Within r²SCAN, a (102)-oriented surface of CaTiN₂ in I-42d (remark: perhaps lowered by a distortion) is found to have an E_surf of 1.66 J/m2.
Within r²SCAN, a (21-30)-oriented surface of SrCo₂Al₉ in P6/mmm (spin-restricted) is found to have an E_surf of 1.53 J/m2.
Within r²SCAN+rVV10, the (101) surface of CuGaSi2As4 in I-4 is found to have an E_surf of 1.03 J/m2.
A (110)-oriented surface of beta-tantalum in P4₂/mnm was studied in r²SCAN, where its E_surf equals 2.77 J/m2. As measured, Ta (Im-3m) has a mean surface energy of 2.5 J/m² (solid at melting point).
The (11-1) surface of Ni3CuSi4 in Pm (no spin) was studied in r²SCAN, where its E_surf equals 1.41 J/m2.
A (2-1-13)-oriented surface of ZnSc₈Ti₉N₁₈ in P-31m was studied in r²SCAN, where its E_surf equals 1.61 J/m2.
A (11-20)-oriented surface of CdIn₄P₄Se in R3m was studied in r²SCAN+rVV10, where its E_surf equals 0.77 J/m2.
Within r²SCAN, a (102)-oriented surface of Al₄C₂SeS in I-4 is found to have an E_surf of 1.55 J/m2.
A (0001)-oriented surface of Re₃B in R-3c was studied in r²SCAN, where its E_surf equals 2.85 J/m2.
A (110)-oriented surface of Rb₂Sn₂Te₃ in I2₁3 was studied in r²SCAN (remark: may be polar), where its E_surf equals 0.20 J/m2.
Within r²SCAN+rVV10, a (01-18)-oriented surface of ordered ZnTe₀.₅Se₀.₅ in R3m is found to have an E_surf of 0.46 J/m2.
Within r²SCAN, a (01-12)-oriented surface of lead scandium antimonate in R3 is found to have an E_surf of 1.01 J/m2.
A (0001)-oriented surface of YHfN₂Cl in P3m1 was studied in r²SCAN (remark: may be polar), where its E_surf equals 0.40 J/m2.
A (210)-oriented surface of trifluorosulfonium tetrafluoroborate in Pnma was studied in r²SCAN+rVV10 (remark: perhaps lowered by a distortion), where its E_surf equals 0.05 J/m2.
The (001) surface of Ni14GaAs in P4/mmm was studied in r²SCAN, where its E_surf equals 1.88 J/m2.
A (103)-oriented surface of anti-ThCr2Si2-type La₂BiO₂ was studied in r²SCAN, where its E_surf equals 0.72 J/m2.
The (101) surface of ScTi2Ru3 in P4/mmm was studied in r²SCAN, where its E_surf equals 2.70 J/m2.
Within r²SCAN+rVV10, a (01-12)-oriented surface of PbHgSe₂ in P3m1 is found to have an E_surf of 0.38 J/m2.
The (010) surface of Ag2HgSiTeS3 in Cm was studied in r²SCAN+rVV10, where its E_surf equals 0.46 J/m2.
Within r²SCAN, a (310)-oriented surface of Cs₄GaAlBi₄ in Pnma is found to have an E_surf of 0.19 J/m2.
Within r²SCAN, a (110)-oriented surface of Ba₄SrGe₂N₆ in Cc is found to have an E_surf of 0.69 J/m2.
A (112)-oriented surface of cristobalite-like germanium diselenide in I-42d was studied in r²SCAN+rVV10, where its E_surf equals 0.50 J/m2.
The (101) surface of Nb5AlSb2 in I4/mcm was studied in r²SCAN+rVV10, where its E_surf equals 2.05 J/m2.
Within r²SCAN, a (010)-oriented surface of BaAg₈ in Cmmm is found to have an E_surf of 0.60 J/m2.
Within r²SCAN+rVV10, a (010)-oriented surface of ReB₂S₄ in P-1 is found to have an E_surf of 0.54 J/m2.
Within r²SCAN, a (113)-oriented surface of Mg₅SiSb in P4/mmm is found to have an E_surf of 0.40 J/m2.
Within r²SCAN, a (120)-oriented surface of beta-zinc molybdate is found to have an E_surf of 0.67 J/m2.
Within r²SCAN, the (221) surface of Ni3Si in Pm-3m (no spin) is found to have an E_surf of 2.42 J/m2.
Within r²SCAN+rVV10, a (012)-oriented surface of SiPF₇ in Pmn2₁ is found to have an E_surf of 0.11 J/m2.
Within r²SCAN, a (101)-oriented surface of BaBiSe₃ in P2₁2₁2₁ is found to have an E_surf of 0.40 J/m2.
Within r²SCAN+rVV10, a (100)-oriented surface of NaAsSe₂ in Cc (remark: may be polar) is found to have an E_surf of 0.27 J/m2.
Within r²SCAN+rVV10, a (001)-oriented surface of Bi₄O₄I₃Cl in Amm2 is found to have an E_surf of 0.13 J/m2.